First-principles data

At the hybrid DFT (HSE06) level, MgHgZn2S4 (P-4m2, No. 115) shows a volume per atom of 22.0 Å³ per atom.

According to DFT-PBEsol, KScS2 (P-3m1, No. 164) has a lowest optical-branch frequency at the BZ center (negative for an imaginary mode) of 97.96 cm^-1, an orientationally averaged electronic relative permittivity εr,∞ of 5.754, an orientationally averaged refractive index in the long-wavelength limit of 2.399 and an optical birefringence (extraordinary minus ordinary) of -0.419.

At the PET-OMat-S (machine-learned potential) level, MnAlSn (I4mm, No. 107) shows a volume per atom of 15.7 Å³ per atom.

At the hybrid DFT (HSE06) level, MgCd3S4 (R3m, No. 160) shows a calculated band gap Eg of 2.44 eV.